First-principles data

Q: What does r2SCAN+U shifted to the HSE06 gap give for GdMgFe2O6 in P1, No. 1?
A: The 589 nm refractive index along an indicatrix axis inclined at 41° to b is 2.29, the refractive index for 589 nm light polarised at an angle of 44° to the a-axis is 3.01 and the refractive index at 589 nm at 32° to the c axis is 3.38.

Task: estimate the DFT-r2SCAN result for SrGaAsO in P63mc, No. 186.
Answer: magnitude of the Ga quadrupole coupling constant 17.3 MHz, maximum gallium nuclear quadrupole resonance (NQR) frequency 8.66 MHz, zz component of the As electric-field-gradient tensor in its principal axis system -12.1 ×10²¹ V/m², EFG asymmetry parameter η at the As site 0.00, magnitude of the As quadrupole coupling constant 91.0 MHz and maximum arsenic nuclear quadrupole resonance (NQR) frequency 45.5 MHz